| Formula | Case | Theory | Remark | Area-normalised count of contacts from film hafnium to electrode niobium [per nm²] | Minimum Hf(film)–Nb(electrode) interatomic distance d_min [Å] | Interatomic distance averaged over Hf(film)···Nb(electrode) contacts [Å] |
|---|---|---|---|---|---|---|
| a shorted capacitor of polar (Pca21) Hf0.5Zr0.5O2 (001) between Nb-ended NbN(111) electrodes | 8 cation planes thick, ordered alloy, rock-salt NbN strained to fit the film, abrupt single-domain model, polarization counted from cubic fluorite, at the interface that the polarization points away from | r2SCAN+rVV10 | not checked against measurements; an electrode reconstructed | 11.4 | 3.01 | 3.41 |
| short-circuited Nb(110)/Hf0.5Zr0.5O2(001)/Nb(110) capacitor with a polar Pca2_1 film | 8 cation planes thick, ordered alloy, bcc Nb strained to fit the film, abrupt single-domain model, polarization counted from cubic fluorite, at the interface that the polarization points toward | r2SCAN+rVV10 | not checked against measurements; the film reconstructed here | 15.1 | 2.97 | 3.40 |